{"formula": "In3GaSe3S", "sg": "P3m1", "case": "-2% biaxial strain in the (0001) plane", "xc": "PET-MAD-S 1.6+D3(BJ) (machine-learned potential)", "energy relative to the unstrained cell [meV/atom]": 6.913, "mean in-plane stress, positive in tension [GPa]": -2.112}